First-principles data

- Pd<sub>3</sub>Au<sub>2</sub>Hg<sub>2</sub>Cd<sub>4</sub> (#65): PBEsol density 13.15 g/cm³, states at Fermi level 0.34 per eV per atom